Simulation summary

When the F_O defect in monoclinic Y2P4O13 (C2/c) is calculated with the study of a defect in HSE06 (with r2SCAN+rVV10's lattice and size correction), the HSE06 donor transition level of the dopant below the conduction-band minimum is 3.74 eV, the EA − E_VBM of the defect (HSE06) is 3.79 eV and the HSE06 ionization energy of the deepest defect level, measured from the nearer band edge is 3.74 eV.
When the Ge_Al defect in orthorhombic MgAl2SiN4 (Pmn2_1) is calculated with the study of a defect in HSE06 (with r2SCAN's lattice and size correction), the HSE06 donor transition level of the dopant below the conduction-band minimum is 1.02 eV, the EA − E_VBM of the defect (HSE06) is 4.64 eV and the HSE06 ionization energy of the deepest defect level, measured from the nearer band edge is 1.02 eV.